HSE06+BSE run on Na2CdSiSe2S2 in C2, No. 5 finished: refractive index at 589 nm with excitons = 2.593
HSE06+BSE run on Ca3MgF8 in Pm-3m finished: refractive index at 589 nm with excitons = 1.560
HSE06+BSE run on Ga5BN6 in P-62m, No. 189 finished: refractive index at 589 nm with excitons = 2.442
G0W0+BSE run on BeNaAgSiSe4 in I-4, No. 82 finished: refractive index at 589 nm with excitons = 2.703
HSE06+BSE run on Sr2SnO4 in Cmce, No. 64 finished: refractive index at 589 nm with excitons = 2.025
HSE06+BSE run on Mg5CdSSe5 in P31m, No. 157 finished: refractive index at 589 nm with excitons = 2.420
HSE06+BSE run on HfO2 in P4/nbm finished: refractive index at 589 nm with excitons = 2.283; vs expt.: HfO2 (phase not stated): refractive index 1.95 (infrared)
G0W0+BSE run on Bi2Ge2O7 in C2/m, No. 12 finished: refractive index at 589 nm with excitons = 2.219
HSE06+BSE run on Mg4SnGeO8 in Cm finished: refractive index at 589 nm with excitons = 1.930
G0W0+BSE run on CdSnSCl2 in Cmcm, No. 63 finished: refractive index at 589 nm with excitons = 2.445
G0W0+BSE run on MgGa2O4 in R3m, No. 160 finished: refractive index at 589 nm with excitons = 1.899; vs expt.: MgGa2O4 (spinel, Fd-3m): refractive index 1.88 (single crystal, at 600 nm, ellipsometry)
G0W0+BSE run on ilmenite-type MgGeO3 finished: refractive index at 589 nm with excitons = 1.878; vs expt.: MgGeO3 (phase not stated): refractive index 1.759 (at 589 nm, greatest principal value)